Computed values

Task: estimate the LDA result for trigonal CuGe$_2$SnO$_5$ [P3m1, trigonal] (+1.5% biaxial strain in the (0001) plane, other dimensions held).
Answer: DOS near E$_F$ (about ±0.2 eV) 0.265 states/eV per atom, degree of spin polarisation around E$_F$ -49.13 % and maximum site-projected spin moment 0.172 μB

Task: estimate the GFN1-xTB (tight binding) result for trigonal GeSi$_3$C$_3$Sn [P3m1, trigonal] (-1% uniaxial strain along [1-100]).
Answer: DOS near E$_F$ (about ±0.2 eV) 0.135 states/eV per atom, strain energy per atom 1.173 meV atom⁻¹ and σ (uniaxial, tension positive) -1.855 GPa

Task: estimate the GGA-PBE result for L12 Ni3Mn [Pm-3m].
Answer: DOS near E$_F$ (about ±0.2 eV) 1.008 states/eV per atom, average Fermi velocity 2.389 10⁵ m/s, degree of spin polarisation around E$_F$ 0.69 %, maximum site-projected spin moment 3.241 μB, Drude ħω_p (rms average over x, y and z) 5.147 eV and directionally averaged resistivity–mean free path product 7.960 10⁻¹⁶ Ω m²
Experimentally, it has an ordered moment of 3.2 μB (for Mn, ordered alloy).

Task: estimate the GGA-PBE result for tetragonal TaCoNiAl [P4mm, tetragonal].
Answer: DOS near E$_F$ (about ±0.2 eV) 0.715 states/eV per atom, average Fermi velocity 3.325 10⁵ m/s, Drude ħω_p (rms average over x, y and z) 4.711 eV, in-plane Drude plasma frequency 5.167 eV, ħω_p,c 3.633 eV and directionally averaged resistivity–mean free path product 9.118 10⁻¹⁶ Ω m²

Q: What does r²SCAN+D3(BJ) give for trigonal In$_2$Ga$_2$N$_3$As [P3m1, trigonal] (at 3 GPa) (remark: doubtful: the k-mesh, or the interpolation on it, may be too coarse)?
A: The DOS near E$_F$ (about ±0.2 eV) is 0.169 states/eV per atom.

Task: estimate the r²SCAN result for tetragonal MnCo$_2$Pd [P4mm, tetragonal].
Answer: DOS near E$_F$ (about ±0.2 eV) 0.584 states/eV per atom, average Fermi velocity 3.601 10⁵ m/s, degree of spin polarisation around E$_F$ -50.57 % and maximum site-projected spin moment 3.712 μB

Task: estimate the revPBE result for HfZrRu3N5 [Imm2].
Answer: DOS near E$_F$ (about ±0.2 eV) 0.482 states/eV per atom

Q: What does GGA-PBEsol give for orthorhombic NaCd [Pmmn, orthorhombic] (+2.4% uniaxial strain along [100], other dimensions held)?
A: The DOS near E$_F$ (about ±0.2 eV) is 0.401 states/eV per atom, the strain energy per atom is 1.421 meV atom⁻¹ and the σ (uniaxial, tension positive) is 0.986 GPa.

Task: estimate the LAK result for monoclinic ordered PbGe$_{0.25}$Sn$_{0.75}$ [P2, monoclinic] (+2% uniaxial strain along [001], other dimensions held).
Answer: DOS near E$_F$ (about ±0.2 eV) 0.149 states/eV per atom

Q: What does LDA give for Fe2RuPb [Fm-3m]?
A: The DOS near E$_F$ (about ±0.2 eV) is 1.342 states/eV per atom, the average Fermi velocity is 2.424 10⁵ m/s, the degree of spin polarisation around E$_F$ is -43.91 % and the maximum site-projected spin moment is 2.084 μB.

Task: estimate the r²SCAN result for orthorhombic hafnium monosilicide [Cmmm, orthorhombic].
Answer: DOS near E$_F$ (about ±0.2 eV) 0.423 states/eV per atom and average Fermi velocity 5.486 10⁵ m/s

Task: estimate the r²SCAN result for trigonal TaReS$_3$Te [P3m1, trigonal].
Answer: DOS near E$_F$ (about ±0.2 eV) 0.854 states/eV per atom

Q: What does r²SCAN give for Cu3Ga3Sn2 [P4mm]?
A: The DOS near E$_F$ (about ±0.2 eV) is 0.374 states/eV per atom.

Q: What does GGA-PBE give for orthorhombic ordered W$_{0.25}$Mo$_{0.75}$C [Pmm2, orthorhombic] (+1.6% biaxial strain in the (001) plane)?
A: The DOS near E$_F$ (about ±0.2 eV) is 0.205 states/eV per atom, the strain energy per atom is 12.76 meV atom⁻¹ and the average in-plane stress (tensile positive) is 11.99 GPa.

Task: estimate the GGA-PBEsol result for tetragonal HfVO$_4$ [I$\bar{4}$m2, tetragonal] (started as Imm2).
Answer: DOS near E$_F$ (about ±0.2 eV) 0.552 states/eV per atom, degree of spin polarisation around E$_F$ 94.27 %, maximum site-projected spin moment 0.995 μB and energy relative to the I$\bar{4}$m2 phase 0.16 meV atom⁻¹

Q: What does LAK give for trigonal Ta$_2$Nb$_4$C$_3$ [P$\bar{3}$m1, trigonal] (+1.5% uniaxial strain along [1-100]) (remark: doubtful)?
A: The DOS near E$_F$ (about ±0.2 eV) is 0.250 states/eV per atom.

Task: estimate the r²SCAN result for cubic AuAlGa [F$\bar{4}$3m, cubic].
Answer: DOS near E$_F$ (about ±0.2 eV) 0.277 states/eV per atom, average Fermi velocity 12.09 10⁵ m/s, VRH shear modulus G 30.75 GPa, E$_{Hill}$ 84.35 GPa, elastic stiffness coefficient c$_{11}$ 134.4 GPa and elastic stiffness coefficient c$_{12}$ 96.96 GPa

Task: estimate the GGA-PBE result for Pb2SbTaO6 [P4/mmm] (at 8 GPa).
Answer: DOS near E$_F$ (about ±0.2 eV) 0.213 states/eV per atom

Q: What does GGA-PBE give for monoclinic TiMoH [Cm, monoclinic] (-1.6% biaxial strain in the (100) plane)?
A: The DOS near E$_F$ (about ±0.2 eV) is 0.739 states/eV per atom, the average Fermi velocity is 3.451 10⁵ m/s, the strain energy per atom is 5.863 meV atom⁻¹ and the average in-plane stress (tensile positive) is -4.678 GPa.

Task: estimate the revPBE result for Mn2FeCo [Immm].
Answer: DOS near E$_F$ (about ±0.2 eV) 1.290 states/eV per atom, average Fermi velocity 2.343 10⁵ m/s, degree of spin polarisation around E$_F$ 37.96 % and maximum site-projected spin moment 2.182 μB

Task: estimate the GGA-PBEsol result for monoclinic NiCoB$_2$ [P2$_1$/m, monoclinic] (-1.5% uniaxial strain along [100]).
Answer: DOS near E$_F$ (about ±0.2 eV) 0.476 states/eV per atom, strain energy per atom 2.071 meV atom⁻¹ and σ (uniaxial, tension positive) -5.984 GPa

Q: What does GGA-PBE give for hexagonal Zr$_3$C$_2$ [P6$_3$/mmc, hexagonal]?
A: The DOS near E$_F$ (about ±0.2 eV) is 0.221 states/eV per atom.

Task: estimate the GGA-PBE result for orthorhombic ordered NiSi$_{0.5}$Ge$_{0.5}$ [Pmc2$_1$, orthorhombic] (-2.25% uniaxial strain along [010], other dimensions held).
Answer: DOS near E$_F$ (about ±0.2 eV) 0.282 states/eV per atom, strain energy per atom 4.225 meV atom⁻¹ and σ (uniaxial, tension positive) -4.498 GPa

Task: estimate the GGA-PBEsol result for HfTiN [Cmmm] (-1.2% uniaxial strain along [010]).
Answer: DOS near E$_F$ (about ±0.2 eV) 0.444 states/eV per atom, strain energy per atom 2.482 meV atom⁻¹ and σ (uniaxial, tension positive) -4.905 GPa